TiNbMoCo (Imm2), (010) surface, 4.3 Å film / HSE / density of states within about 0.2 eV of the Fermi energy: 1.060 states/eV per atom
cubic RuBa2LiO6 (110) (Fm-3m), 5.6 Å thick / optB88-vdW / density of states within about 0.2 eV of the Fermi energy: 0.330 states/eV per atom / spin polarization P close to the Fermi level: 65.06 % / maximum atom-resolved spin moment: 0.540 μ_B